Calculated properties

PET-OMAD-S (machine-learned potential) run on SnPbSeTe (space group P4/mmm, No. 123), +1.5% strain applied along the [001] axis finished: volume = 31 Å³ per atom
EAM (force field) run on Co5Pd (space group R32, No. 155) finished: volume = 12 Å³ per atom
SevenNet-0 (machine-learned potential) run on BaPbTi2O6 (space group Pmm2, No. 25), -1% strain applied along the [001] axis (remark: doubtful: it relaxed to a cell whose proportions differ from the given one's by over 8%) finished: volume = 14 Å³ per atom
PBE+U run on CsMnAuF6 (space group Imma, No. 74) finished: volume = 18 Å³ per atom